As on O's site in monoclinic HfO2 in P21/c (charge +2, spin 1/2, on the O site with 3 Hf at a mean 2.08 Å, about C1 symmetry, nucleus: O with 4 Hf at 2.05 to 2.29 Å, 2.54 Å from the atom with the most spin) was studied in r2SCAN on HSE06 geometries (remark: this charge is never the stable one; in a test radical the isotropic part was over 25% off the all-electron value), where its isotropic ¹⁷O hyperfine coupling a equals -16.6 MHz and its axial ¹⁷O hyperfine coupling b (A∥ = a + 2b) equals -4.44 MHz.